DFT results

Na2MoCl6 (space group P-31m) by DFT (PBEsol) → net spin moment 0.22 μ_B/atom
Mn3Ga2Al2, (100) film, about 8 Å thick (on the ordered crystal's own axes), with Tl for the outermost Al by DFT (PBEsol) → net spin moment 1.18 μ_B/atom